Computed values

At the ωB97X-D3(BJ) level, gaseous Me-amd (name: the neutral radical of the N,N'-dimethylacetamidinato ligand) shows a lowest Hirshfeld spin population among the nitrogen atoms of 0.44, a highest Hirshfeld atomic spin density on any N atom of 0.49 and a Hirshfeld spin on the C not bound to H of -0.07.